Calculated properties

gaseous TiCl3(dmae), name: trichloro(2-dimethylaminoethoxo)titanium by ωB97M-V without VV10//ωB97X-D3(BJ) (remark: not checked against measurements) → mean electronic polarisability at zero frequency 20.9 Å^3
gaseous NbF5(py), name: pentafluoro(pyridine)niobium by ωB97M-V without VV10//ωB97X-D3(BJ) (remark: not checked against measurements) → mean electronic polarisability at zero frequency 15.5 Å^3